| Crystal | Space group | Case | Method | Remark | Result |
|---|---|---|---|---|---|
| 4H-silicon carbide | - | In substituting for C (In_C), 4H, C(h) site, charge state +2, 3 unpaired electrons, free-carrier scattering neglected, defect concentration 1×10²⁰ cm⁻³ | r2SCAN + T-matrix and Boltzmann transport | this method missed its lab check on dopants that give free carriers; the defect's scattering is probably a little low; leaves out scattering by the defect's spin or reorientation | average inverse phonon lifetime due to defects at 2 THz 3.8 ns⁻¹; average inverse phonon lifetime due to defects at 3 THz 860 ns⁻¹; average inverse phonon lifetime due to defects at 4 THz 51 ns⁻¹; average inverse phonon lifetime due to defects at 6 THz 44 ns⁻¹; average inverse phonon lifetime due to defects at 8 THz 140 ns⁻¹; average inverse phonon lifetime due to defects at 12 THz 140 ns⁻¹ |
| beta-gallium oxide | C2/m, #12 | vacancy on the O sublattice, 3-fold O site (2 Ga_oct neighbors), q = 0, n_def = 1e20 cm⁻³ | PBEsol (partly with r2SCAN force constants) + T-matrix and Boltzmann transport | the same calculation in r2SCAN missed its lab check; the longest shear waves are probably too slow; a lower structure may have been missed; this charge state may not be the stable one | average inverse phonon lifetime due to defects at 1 THz 15 ns⁻¹ |